First-principles data

Task: estimate the r2SCAN result for the [1$\bar{1}$0] symmetric tilt boundary Σ11(113) in FCC Rh.
Answer: shortest Rh-Rh contact 2.53 Å